DFT results

Formula & Symmetry & Case & Method & Remark & Result \\
\hline
GeF(OH)₂⁺ + F dissociation pathway of isolated GeF₂(OH)₂⁺ & - & - & ωB97M-V//ωB97X-D3(BJ) & not checked against measurements & fragmentation energy at 0 K 1.80 eV \\
wz-AlN with a cation-site Lu concentration of 33.3% & - & (0001) film, equibiaxial strain -2%, one SQS realization, cell contents Al₃₂Lu₁₆N₄₈ & DFT-LDA & not checked against measurements & longitudinal acoustic velocity along c (open circuit) 6.71 km s⁻¹ \\
O-vacancy defect in an a-In-Ga-O film composition of In:Ga = 1:5 (atomic) & - & 180-atom model no. 6 & HSE06 + transition-state theory with r²SCAN prefactors & a learned potential made the glass; not checked against measurements; corrected for the glass's own relaxation & log10 of the effective defect diffusivity in cm²/s at 100 °C, Fermi level at the conduction band minimum, including trapping at charge 0 -33.0; log10 of the effective defect diffusivity in cm²/s at 200 °C, Fermi level at the conduction band minimum, including trapping at charge 0 -26.1; log10 of the effective defect diffusivity in cm²/s at 300 °C, Fermi level at the conduction band minimum, including trapping at charge 0 -21.7; log10 of the effective defect diffusivity in cm²/s at 400 °C, Fermi level at the conduction band minimum, including trapping at charge 0 -18.5 \\
pristine RuAl (110) facet & - & surface Ru atom (bonded to 6 Al and 4 Ru, and to Mo of the adsorbate; 0.3 Å below the adsorbate-free surface's top heavy atom) beside intact adsorbed MoF6, surface coverage 1.00 nm⁻² & r²SCAN on r²SCAN+rVV10 geometries & partly dissociated, with a bond stretched by over 18%; at best metastable, as a reacted form is lower & ground-state Bader charge of Ru -1.47 e; Q_Bader of Ru (final state, incl. core-hole charge) -1.48 e \\
interstitial O in amorphous InGaZnO4 (cooled at 270 K/ps) & - & at a site where it rests at charge 0 as a peroxide ion, with O bonded to Zn at 1.91 Å, Ga at 2.05 Å, and O bonded to Ga at 1.98 Å, Zn at 1.99 Å & HSE & a learned potential made the glass; not checked against measurements, and a related check on crystals missed; the RPA puts such levels lower in energy; one site in one model & (0/2−) defect level below the bottom of the conduction band 1.10 eV \\
Se-site Bi in free-standing InSe single layer & - & - & HSE & such sites, shapes and spins missed their lab check & M_tot (spin only, q = +1) 0.0 μ_B; nearest-neighbour Bi–Se distance in charge state +1 2.81 Å; Bader charge on Bi (q = +1) 0.14 e; M_tot (spin only, q = 0) 1 μ_B; nearest-neighbour Bi–In distance in charge state 0 2.84 Å; Bader charge on Bi (q = 0) -0.23 e \\
reaction Al(iPr-amd)Cl* → AlCl* + iPr-amd* on Al/Co-terminated CoAl(110) & - & iPr-amd: N,N'-diisopropylacetamidinate & rev-vdW-DF2 & this method puts whole depositions too far uphill; the program warned about an electronic state & reaction energy for separately adsorbed reactants and products 0.24 eV \\
O in-diffusion at Al-terminated Al₃Ti(110) & - & 1.4 O atoms/nm², from the lowest-energy site within 2.15 Å below the surface to the lowest-energy site at a depth of 2.15–5 Å & BEEF-vdW on rescaled rev-vdW-DF2 geometries & not checked against measurements & overall ΔE‡ (no ZPE correction) 0.40 eV \\
wurtzite Al0.75Sc0.25N with Ga on 16.7% of the cation sites & - & (0001) film at -2% biaxial strain, one quasi-random Al28Sc12Ga8N48 cell, single domain & DFT-LDA & not checked against measurements & stiffness matrix element C11 341 GPa; stiffness matrix element C12 170 GPa; stiffness matrix element C13 139 GPa; stiffness matrix element C33 301 GPa; stiffness matrix element C44 83 GPa \\
Al & Fm-3m & free-standing 0.69 nm thick (111) film, 3 atomic layers, with 7.3 F atoms/nm² adsorbed in an ordered layer on the top face & RPBE on rescaled r²SCAN geometries & partly reconstructed from the ideal cut & electronic density of states D(EF) per atom of the conducting material 0.468 states/(eV atom) \\
gas-phase dissociative electron attachment e⁻ + nPrNH2 → CH3CH2CH2NH⁻ + H & - & parent molecule: propylamine & r²SCAN-D4//ωB97X-D3(BJ) & not checked against measurements & thermodynamic threshold (T = 0 K) 3.51 eV \\
gaseous MoO(OC6H5)(OH)Cl2 & - & - & ωB97X-D3(BJ) & - & molecular dipole moment 3.16 D \\
[PtCl₃(H₂O)]⁻ = [PtCl₃(OH)]²⁻ + H⁺ (aqueous) & - & - & PBE0-D3(BJ)/SMD//B3LYP-D4 with 12 explicit outer waters & the same calculation in ωB97M-V/SMD missed its lab check; the method's mean absolute error on like measurements is 2.2 log units & −log₁₀ Ka (T = 25 °C) 7.3 \\
amorphous In-Ga-Zn oxide (In:Ga:Zn = 4:2:3) & - & O atom (bonded to 2 In and 2 Ga; 3.72 Å from the defect) at interstitial H (charge +1; as a hydroxyl; nearest metals Zn at 2.3 Å, Zn at 2.4 Å, Zn at 2.4 Å, In at 2.5 Å and Ga at 3.0 Å) & HSE06 on r²SCAN geometries & such values missed their lab check; a learned potential made the glass & oxygen-17 quadrupolar coupling C_Q 3.55 MHz \\
RuCp2 adsorbed on dried amorphous SiO2, with strained, exposed Si and 1.4 free OH per nm² & - & coverage 0.69 per nm², intact & CCSD(T)-corrected RPA+rSE//r²SCAN+rVV10 & not checked against measurements; the cluster correction is less sure than usual; one small patch, and a learned potential made the glass; the surface is metastable, as it has a lower form & adsorption energy (negative if bound) -0.70 eV \\
OH-terminated amorphous Al₂O₃ (7.2 OH nm⁻²) & - & reaction O-[C6H15Si]* + MoO2Cl2 → O-MoOCl2(O[C6H15Si])* at a full inhibitor layer of butyl(dimethylamino)dimethylsilane (bound by SiMe2(nBu)(NMe2) + H* → SiC6H15* + C2H7N; 2.7 per nm²), 1.11 nm² supercell, gas pressure 10 Pa & transition-state theory on r²SCAN+rVV10 & not checked against measurements; a higher saddle may lie on the way; an unconfirmed saddle; one patch of a glass that a learned potential made; the product can fall back, so it assumes a further step that takes 1 s; the slab has a lower form; with estimated vibrations & log₁₀ of the net reaction rate per surface site (s⁻¹) at 250 °C, side reactions ignored -9.1; log₁₀ of the net reaction rate per surface site (s⁻¹) at 400 °C, side reactions ignored -9.3; log₁₀ of the net reaction rate per surface site (s⁻¹) at 550 °C, side reactions ignored -10.2 \\
amorphous In-Ga-Zn oxide (In:Ga:Zn = 3:2:1) & - & Ga atom (bonded to 4 O at 1.80 to 1.88 Å), defect-free, quenched sample 2 & LAK on r²SCAN geometries & such values missed their lab check; a learned potential made the glass & ⁷¹Ga quadrupole coupling constant (C_Q) 18.8 MHz \\
intermediate of the gas-phase ligand exchange Rh(C2H4)2Cp + Al(CH3)3 → Rh(C2H4)2(CH3) + Al(CH3)2Cp & - & 2S+1 = 1, both reactant-side and product-side bonds present & ωB97M-V//ωB97X-D3(BJ) & not checked against measurements & enthalpy minus the summed enthalpies of the isolated reactants, all at 298 K 34.5 kJ/mol \\
Au vacancy on Al/Au-terminated fluorite AuAl2(110) & - & ideal truncation of the bulk crystal & RPBE + transition-state theory with r²SCAN vibrations & the same calculation in r2SCAN missed its lab check on pure metals' adatoms; its lowest form is Al vacancy plus Al on Au's site; a lower path may exist; may depend on the cell's size; this ideal face wouldn't be stable in equilibrium & decimal logarithm of the defect diffusivity in cm²/s for surface migration along [-110] at 300 °C -10.1; lg(δD) for surface mass transport parallel to [-110], δD in cm³/s, T = 100 °C, stoichiometric crystal -33.9; lg(δD) for surface mass transport parallel to [-110], δD in cm³/s, T = 300 °C, stoichiometric crystal -25.1; lg(δD) for surface mass transport parallel to [-110], δD in cm³/s, T = 400 °C, stoichiometric crystal -22.7 \\
H-transfer step from adsorbed MoO(OH)Cl₂ to the Mo(321) surface, MoO(OH)Cl₂* → MoO₂Cl₂* + H* & - & - & rev-vdW-DF2 & this method puts whole depositions too far uphill & reaction energy for separately adsorbed reactants and products -0.85 eV \\
H/NiAl(110) adlayer system with atomic H on the mixed Al/Ni termination & - & periodic surface cell of 0.94 square nanometres & rev-vdW-DF2 & not checked against measurements & ΔEf per adsorbate at 14.9 nm^-2 vs. H₂(g), mean -0.14 eV; ΔEf per adsorbate at 17.0 nm^-2 vs. H₂(g), mean -0.12 eV \\
CH₂ on Si(100)-(2×1) with each dimer atom capped by a single Cl & - & coverage 0.85 per nm², reacted: its C on 2 Si, inserted into a surface bond, and in the surface 1 Si-Si bond opened & HSE06-D3//r²SCAN+rVV10 & not checked against measurements; other products may be lower & reaction energy for chemisorption from the gas, with reaction at the surface (negative = exothermic) -4.91 eV \\
IrCl₃(ad) + SiH₃(ad) → IrCl₂(ad) + SiH₃Cl(ad) on IrSi(011) (Si termination, b < a < c) & - & - & r²SCAN+rVV10//rev-vdW-DF2 & this method puts whole depositions too far uphill; a bond is so stretched that an adsorbate may be little more than its pieces & reaction energy for separately adsorbed reactants and products 0.91 eV \\
amorphous mixed oxide of indium, gallium and zinc in the atomic proportions 1:3:2 & - & Ga atom (bonded to 4 O; 2.79 Å from the defect) at interstitial H (charge -1; as a hydroxyl; nearest metals Zn at 2.4 Å, In at 2.7 Å, In at 2.8 Å, Ga at 2.8 Å and Ga at 3.0 Å) & LAK on r²SCAN geometries & such values missed their lab check; a learned potential made the glass; it may ionize in a larger cell; metals trap two of the electrons, and in HSE06 such forms are almost never as stable as charge +1 & ⁷¹Ga quadrupole coupling constant (C_Q) 31.6 MHz \\
Ru on the Mo site at the (112)[1-10] symmetric tilt grain boundary in C11b MoSi₂ & - & solute concentration at the boundary of 1 atom/0.82 nm² & GGA-PBEsol & not checked against measurements & effect of solute on work of separation, per solute atom, Rice-Wang (positive = cohesion-enhancing, negative = embrittling), ground-state solute site on either fracture surface -0.98 eV \\
diamond-cubic Ge & Fd-3m, cubic & Hᵢ defect, μ_tot(q = 0) = 1 μB, μ_tot(q = -1) = 0 μB, q = 0 in a metastable atomic configuration & HISS + one-dimensional multiphonon theory with HSE06 coupling & one charge is never the lowest (negative U); from an extrapolated curve; near or past the s-wave limit, so it only shows fast capture; such values missed their lab check badly, and real capture can be far faster & hole capture cross section by direct multiphonon emission at room temperature for the defect in charge state -1 2.7e-13 cm² \\
gaseous TaI & - & name: tantalum monoiodide & ωB97X-D3(BJ) & a ground state's spin is unsure & ZPE 0.013 eV; vibrational frequency (harmonic) 211 cm^-1 \\
surface step CH₂CHCHCH* + O* → CH₂CHCCH* + OH* on the (10-15) face of ruthenium & - & - & RPBE//rev-vdW-DF2 & not checked against measurements & reaction energy for separately adsorbed reactants and products -0.10 eV \\
gaseous MoO2(SiClF2)Cl & - & - & ωB97X-D3(BJ) & a species has a lower, rearranged form & molecular dipole moment 1.57 D \\
first transition state in the wet etching of MoO₃ by Cl⁻(aq), modeled as Mo-O bond breaking in the MoO₂(OH)-OMoO₂OH cluster & - & 3 further explicit waters, etchant at 1 mol/L, a path on which the metal first binds the new group; at this point: Mo-Cl forms & B3LYP-D4/C-PCM & - & length of the Mo–O bond to the leaving group 1.875 Å; absolute value of the imaginary frequency 44 cm^-1; d(Mo–Cl) of the forming bond 3.337 Å; attack angle relative to the bond to the leaving group 73 degrees \\
Mo((CH3)3CNH2)(NH) adsorbed on Mo/N-terminated β-Mo2N(001) & - & - & rev-vdW-DF2 & this method missed its lab check & ΔEf [Mo(s), CH₄(g), NH₃(g), H₂(g) reference] 1.89 eV \\
gaseous Si(tBu)F3 & - & name: (tert-butyl)trifluorosilane & ωB97M-V without VV10//ωB97X-D3(BJ) & - & molecular dipole moment 2.57 D \\